Simulation summary

compound  symmetry  system  theory  remark  result
IGZO  P2/m  Os_Ga, Ga/Zn order: rows, defect charge: +2, electron spin S: 1/2, approx. point group: Cs  r2SCAN on HSE06 geometries  -  total net spin on gallium atoms 0.00 electrons; total net spin on indium atoms 0.01 electrons; total net spin on oxygen atoms 0.34 electrons; total net spin on osmium atoms 0.64 electrons; total net spin on zinc atoms 0.01 electrons
β-gallium(III) oxide  -  Ga_i, +2 charge state, S = 1/2, symmetry close to Cs  r2SCAN on HSE06 geometries  this charge is never the stable one  total net spin on gallium atoms 0.49 electrons; total net spin on oxygen atoms 0.51 electrons
alpha-gallium nitride  -  (V_Ga + V_N) complex, q = +1, S = 1/2, approximately C1 symmetry  DD-PBE0 on HSE06 geometries  -  total net spin on gallium atoms -0.01 electrons; total net spin on nitrogen atoms 1.01 electrons